Computed values

polar orthorhombic HfO2 (space group Pca2_1), V_O-V_Hf
functional: r2SCAN meta-GGA
metastable (-1/-2) double acceptor level above the valence band: 0.68 eV